Simulation summary

Q: What does r2SCAN give for triclinic Al₂Au₈Zn (space group No. 2)?
A: The Fermi-level density of states is 0.22 per eV per atom.

Task: estimate the r2SCAN result for GdCu4Tl (space group F-43m).
Answer: volume per atom 15.8 Å^3/atom